| formula | system | functional | remark | result |
|---|---|---|---|---|
| AlMe2Cl adsorbed on Si(111), with one OH on each top Si atom | molecular adsorption, coverage 0.87 nm⁻² | HSE06-D3//r2SCAN+rVV10 | not checked against measurements; an idealized termination; counts from the monomer, though the vapour can be largely dimers | E$_{slab}$+ads − E$_{slab}$ − E$_{ads}$,free -1.60 eV |
| Si$_{2}$H$_{6}$ adsorbed on Mo(110) already carrying 7.1 F adatoms per square nanometre | surface cell area 1.12 nm² | r2SCAN+rVV10//rev-vdW-DF2 | the same calculation in rev-vdW-DF2 missed its lab check on clean surfaces; the layer rearranges into a higher form than its reference, and a lower one may exist; an adsorbate has partly split; an adsorbed state may be short-lived; it may split as it lands | chemisorption or physisorption energy (negative if bound) -3.09 eV |
| HBr adsorbed on β-Si3N4(0001) with 6.0 NH2 and 6.0 NH per nm² | coverage 0.67 per nm², intact | RPA@PBEsol//r2SCAN+rVV10 | not checked against measurements; at best metastable, as a reacted form is lower in r2SCAN+rVV10 | E$_{slab}$+ads − E$_{slab}$ − E$_{ads}$,free -0.12 eV |
| SiMe4 adsorbed on hydroxylated monoclinic HfO2(-111), with 2.3 terminal OH and 2.3 bridging OH per nm² | molecular adsorption, coverage 0.76 nm⁻² | ωB97M-V//r2SCAN+rVV10 | not checked against measurements | E$_{slab}$+ads − E$_{slab}$ − E$_{ads}$,free -0.71 eV |